DFT results

wurtzite gallium mononitride [No. 186], complex of substitutional Fe on the Ga site and interstitial N, charge +2, spin 2, about C1 symmetry, nucleus: Ga with 4 N at 1.93 to 1.96 Å, 3.2 Å from the atom with the most spin, mean of 2 alike / DD-PBE0 on HSE06 geometries (remark: may be spin-contaminated) / ⁶⁹Ga quadrupolar coupling constant C_Q -7.60 MHz / site spin magnetisation (Voronoi-cell integration) 0.011 electrons
beta-Ga2O3 [C2/m], Se on O's site, charge +3, spin 1/2, on the O site with 3 Ga at a mean 1.91 Å, about C1 symmetry, nucleus: Ga with 5 O at 1.89 to 2.03 Å and 1 Se at 2.63 Å, 2.63 Å from the atom with the most spin / r2SCAN on HSE06 geometries (remark: this charge is never the stable one) / ⁶⁹Ga quadrupolar coupling constant C_Q -10.3 MHz / site spin magnetisation (Voronoi-cell integration) 0.023 electrons